First-principles data

NaIr4P12 (space group #204), 193Ir Mössbauer spectroscopy; DFT (r2SCAN); Ir quadrupole splitting -0.41 mm/s; principal EFG component V_zz at the Ir site -2.66 ×10²¹ V/m²; Ir quadrupolar asymmetry parameter η_Q 0.00
SrAu4Al2 (space group I4/mmm), 197Au Mössbauer spectrum; DFT (r2SCAN); Au quadrupole splitting 1.65 mm/s; principal EFG component V_zz at the Au site 15.4 ×10²¹ V/m²; Au quadrupolar asymmetry parameter η_Q 0.28
Y2AuZn7 (space group #115), 197Au Mössbauer spectroscopy; DFT (r2SCAN); Au quadrupole splitting -1.52 mm/s; principal EFG component V_zz at the Au site -14.3 ×10²¹ V/m²; Au quadrupolar asymmetry parameter η_Q 0.00
CaPd6Au2 (space group #136), 197Au Mössbauer spectroscopy; DFT (r2SCAN); Au quadrupole splitting -0.88 mm/s; principal EFG component V_zz at the Au site -8.15 ×10²¹ V/m²; Au quadrupolar asymmetry parameter η_Q 0.30
BaCoIrGe2 (space group I-4m2), 193Ir Mössbauer spectrum; DFT (r2SCAN); Ir quadrupole splitting 1.60 mm/s; principal EFG component V_zz at the Ir site 10.3 ×10²¹ V/m²; Ir quadrupolar asymmetry parameter η_Q 0.09
NiAuSi2 (space group P-3m1), 197Au Mössbauer spectrum; DFT (r2SCAN); Au quadrupole splitting -3.28 mm/s; principal EFG component V_zz at the Au site -30.9 ×10²¹ V/m²; Au quadrupolar asymmetry parameter η_Q 0.00
YAuSe2 (space group #46), 197Au Mössbauer spectroscopy; DFT (r2SCAN); Au quadrupole splitting -3.25 mm/s; principal EFG component V_zz at the Au site -28.7 ×10²¹ V/m²; Au quadrupolar asymmetry parameter η_Q 0.64
La4AuPTe2 (space group P2/m), 197Au Mössbauer spectrum; r2SCAN+rVV10; Au quadrupole splitting -2.19 mm/s; principal EFG component V_zz at the Au site -20.1 ×10²¹ V/m²; Au quadrupolar asymmetry parameter η_Q 0.41
Mn2IrO6 (space group #58), 193Ir Mössbauer spectroscopy; DFT (r2SCAN); Ir quadrupole splitting -3.84 mm/s; principal EFG component V_zz at the Ir site -24.7 ×10²¹ V/m²; Ir quadrupolar asymmetry parameter η_Q 0.22
La2Ir2Si2B (space group #12), 193Ir Mössbauer spectroscopy; DFT (r2SCAN); Ir quadrupole splitting -1.11 mm/s; principal EFG component V_zz at the Ir site -6.28 ×10²¹ V/m²; Ir quadrupolar asymmetry parameter η_Q 0.97
Ac4IrBr5 (space group #71), 193Ir Mössbauer spectroscopy; r2SCAN+rVV10; Ir quadrupole splitting -7.12 mm/s; principal EFG component V_zz at the Ir site -44.3 ×10²¹ V/m²; Ir quadrupolar asymmetry parameter η_Q 0.51
CsAu(NH3) (space group #15), 197Au Mössbauer spectroscopy; DFT (r2SCAN); Au quadrupole splitting 1.91 mm/s; principal EFG component V_zz at the Au site 16.9 ×10²¹ V/m²; Au quadrupolar asymmetry parameter η_Q 0.65
TaFeIr2 (space group #123), 193Ir Mössbauer spectroscopy; DFT (r2SCAN); Ir quadrupole splitting 2.20 mm/s; principal EFG component V_zz at the Ir site 14.1 ×10²¹ V/m²; Ir quadrupolar asymmetry parameter η_Q 0.29
Ca4AuSn3 (space group #123), 197Au Mössbauer spectroscopy; DFT (r2SCAN); Au quadrupole splitting 1.41 mm/s; principal EFG component V_zz at the Au site 13.3 ×10²¹ V/m²; Au quadrupolar asymmetry parameter η_Q 0.00
Ca3Au (space group #11), 197Au Mössbauer spectroscopy; DFT (r2SCAN); Au quadrupole splitting -1.20 mm/s; principal EFG component V_zz at the Au site -10.2 ×10²¹ V/m²; Au quadrupolar asymmetry parameter η_Q 0.81
Y5Rh2Au2 (space group #64), 197Au Mössbauer spectroscopy; DFT (r2SCAN); Au quadrupole splitting -1.82 mm/s; principal EFG component V_zz at the Au site -17.0 ×10²¹ V/m²; Au quadrupolar asymmetry parameter η_Q 0.24
Zr2CoIr (space group #38), 193Ir Mössbauer spectroscopy; DFT (r2SCAN); Ir quadrupole splitting -3.79 mm/s; principal EFG component V_zz at the Ir site -23.7 ×10²¹ V/m²; Ir quadrupolar asymmetry parameter η_Q 0.45
La8IrPt2 (space group C2/m), 193Ir Mössbauer spectrum; DFT (r2SCAN); Ir quadrupole splitting -2.70 mm/s; principal EFG component V_zz at the Ir site -16.8 ×10²¹ V/m²; Ir quadrupolar asymmetry parameter η_Q 0.52
IrPt4 (space group #87), 193Ir Mössbauer spectroscopy; DFT (r2SCAN); Ir quadrupole splitting 0.00 mm/s; principal EFG component V_zz at the Ir site -0.028 ×10²¹ V/m²; Ir quadrupolar asymmetry parameter η_Q 0.00
SrIrF6 (space group #12), 193Ir Mössbauer spectroscopy; DFT (r2SCAN); Ir quadrupole splitting -6.15 mm/s; principal EFG component V_zz at the Ir site -39.8 ×10²¹ V/m²; Ir quadrupolar asymmetry parameter η_Q 0.05
La5Ru2Ir (space group I4/mcm), 193Ir Mössbauer spectrum; DFT (r2SCAN); Ir quadrupole splitting -1.76 mm/s; principal EFG component V_zz at the Ir site -11.4 ×10²¹ V/m²; Ir quadrupolar asymmetry parameter η_Q 0.00
Rh6IrZn (space group C2/m), 193Ir Mössbauer spectrum; DFT (r2SCAN); Ir quadrupole splitting 0.66 mm/s; principal EFG component V_zz at the Ir site 4.00 ×10²¹ V/m²; Ir quadrupolar asymmetry parameter η_Q 0.63
Mo2IrB2 (space group Immm), 193Ir Mössbauer spectrum; DFT (r2SCAN); Ir quadrupole splitting -0.75 mm/s; principal EFG component V_zz at the Ir site -4.74 ×10²¹ V/m²; Ir quadrupolar asymmetry parameter η_Q 0.37
Rh3AuGe4 (space group #6), 197Au Mössbauer spectroscopy; DFT (r2SCAN); Au quadrupole splitting 1.69 mm/s; principal EFG component V_zz at the Au site 15.0 ×10²¹ V/m²; Au quadrupolar asymmetry parameter η_Q 0.61
Hf4AgAuN2 (space group #38), 197Au Mössbauer spectroscopy; DFT (r2SCAN); Au quadrupole splitting 3.18 mm/s; principal EFG component V_zz at the Au site 29.9 ×10²¹ V/m²; Au quadrupolar asymmetry parameter η_Q 0.11
La8Ni2Ir (space group C2/m), 193Ir Mössbauer spectrum; DFT (r2SCAN); Ir quadrupole splitting -3.56 mm/s; principal EFG component V_zz at the Ir site -22.8 ×10²¹ V/m²; Ir quadrupolar asymmetry parameter η_Q 0.28
BaRhIrSi2 (space group #119), 193Ir Mössbauer spectroscopy; DFT (r2SCAN); Ir quadrupole splitting 1.75 mm/s; principal EFG component V_zz at the Ir site 11.4 ×10²¹ V/m²; Ir quadrupolar asymmetry parameter η_Q 0.00
Ti3AuN (space group #63), 197Au Mössbauer spectroscopy; DFT (r2SCAN); Au quadrupole splitting 2.99 mm/s; principal EFG component V_zz at the Au site 27.6 ×10²¹ V/m²; Au quadrupolar asymmetry parameter η_Q 0.38
Ag3Au4Ge (space group #139), 197Au Mössbauer spectroscopy; DFT (r2SCAN); Au quadrupole splitting -0.74 mm/s; principal EFG component V_zz at the Au site -6.16 ×10²¹ V/m²; Au quadrupolar asymmetry parameter η_Q 0.93
AuGaCr4S8 (space group #216), 197Au Mössbauer spectroscopy; DFT (r2SCAN); Au quadrupole splitting 0.09 mm/s; principal EFG component V_zz at the Au site 0.85 ×10²¹ V/m²; Au quadrupolar asymmetry parameter η_Q 0.00
ScIr3Si7 (space group R-3c), 193Ir Mössbauer spectrum; DFT (r2SCAN); Ir quadrupole splitting -1.65 mm/s; principal EFG component V_zz at the Ir site -10.0 ×10²¹ V/m²; Ir quadrupolar asymmetry parameter η_Q 0.64
Mg5Au4Ga4 (space group #87), 197Au Mössbauer spectroscopy; DFT (r2SCAN); Au quadrupole splitting -0.38 mm/s; principal EFG component V_zz at the Au site -3.25 ×10²¹ V/m²; Au quadrupolar asymmetry parameter η_Q 0.80